MS1 predicts that a neutral Se vacancy (site 2 of 3) in Pb4Sn2S3Se3 [Pmm2] (24-atom cell, from the pure elements) has a defect formation energy of 2.04 eV.

HSE06 gives a neutral N interstitial in Ti5O [C2/c] (36-atom cell, Ti-rich) (remark: doubtful: it includes the strain energy of another functional's geometry) a defect formation energy of -4.09 eV.

r2SCAN gives a neutral boron-site vacancy (V$_{\mathrm{B}}$) in La$_2$Ir$_5$B$_4$ [Fmmm] (33-atom simulation cell, with respect to the elemental phases) a defect formation energy of 1.11 eV.

SOGGA11 gives a neutral aluminum-site vacancy (V$_{\mathrm{Al}}$) (site 4 of 4) in GaAl$_4$B$_3$N$_8$ [Cm] (32-atom simulation cell, with respect to the elemental phases) (remark: doubtful: it includes the strain energy of another functional's geometry) a defect formation energy of 9.53 eV.

PET-OMat-S (machine-learned potential) gives neutral antisite lanthanum on the yttrium sublattice (La$_{\mathrm{Y}}$) in LaYGaAl [F$\bar{4}$3m] (32-atom simulation cell, with respect to the elemental phases) a defect formation energy of 0.23 eV.

PBEsol gives a neutral strontium-site vacancy (V$_{\mathrm{Sr}}$) in Sr$_2$CaPd$_3$Sb$_4$ [P$\bar{4}$m2] (30-atom simulation cell, with respect to the elemental phases) a defect formation energy of 3.40 eV.

HSE06 gives neutral antisite gallium on the zinc sublattice (Ga$_{\mathrm{Zn}}$) in YZnGa$_2$ [P4/mmm] (32-atom simulation cell, with respect to the elemental phases) (remark: doubtful: it includes the strain energy of another functional's geometry) a defect formation energy of -0.32 eV.

r2SCAN predicts that a neutral silicon-site vacancy (V$_{\mathrm{Si}}$) (site 1 of 2) in SnGeSi$_2$O$_8$ [P2] (24-atom simulation cell, with respect to the elemental phases) has a defect formation energy of 14.25 eV.

r2SCAN gives a neutral palladium-site vacancy (V$_{\mathrm{Pd}}$) in Ba$_8$Pd$_3$P [R$\bar{3}$m] (24-atom simulation cell, with respect to the elemental phases) a defect formation energy of 1.31 eV.

PBEsol gives a neutral Sc-on-In antisite in ScZr9In2 [P4/mmm] (24-atom cell, from the pure elements) a defect formation energy of 1.42 eV.

r2SCAN predicts that a neutral calcium-site vacancy (V$_{\mathrm{Ca}}$) in CaGeN [P4/nmm] (24-atom simulation cell, with respect to the elemental phases) has a defect formation energy of 4.01 eV.

N12 predicts that a neutral molybdenum-site vacancy (V$_{\mathrm{Mo}}$) in WMo$_2$S$_6$ [Cm] (36-atom simulation cell, with respect to the elemental phases) (remark: doubtful: it includes the strain energy of another functional's geometry) has a defect formation energy of 7.44 eV.

PBEsol predicts that a neutral yttrium-site vacancy (V$_{\mathrm{Y}}$) in MgYPd$_2$ [P4/mmm] (32-atom simulation cell, with respect to the elemental phases) has a defect formation energy of 2.48 eV.

r2SCAN gives neutral antisite indium on the antimony sublattice (In$_{\mathrm{Sb}}$) in ordered InP$_{0.75}$Sb$_{0.25}$ [Pmm2] (32-atom simulation cell, with respect to the elemental phases) a defect formation energy of 1.51 eV.

PBEsol predicts that a neutral iron-site vacancy (V$_{\mathrm{Fe}}$) in LuFe$_4$Al$_8$ [I4/mmm] (26-atom simulation cell, with respect to the elemental phases) has a defect formation energy of 1.99 eV.

PET-OMat-S (machine-learned potential) gives neutral antisite copper on the indium sublattice (Cu$_{\mathrm{In}}$) in Heusler TiCu$_2$In [Fm$\bar{3}$m] (32-atom simulation cell, with respect to the elemental phases) a defect formation energy of 0.02 eV.